| Formula | Space group | Functional | Free-carrier plasma energy without interband screening [eV] | Lowest plasmon energy ħω_pl [eV] | Plasmonic figure of merit −ε′/ε″ at 633 nm | Solar absorptance at zero transmittance [%] | T_vis of a 10 nm film [%] | ⟨ε2^inter⟩ (800–2500 nm) |
|---|---|---|---|---|---|---|---|---|
| YMgRhCu | F-43m | r2SCAN | 5.67 | 12.53 | 0.66 | 33 | 39 | 31 |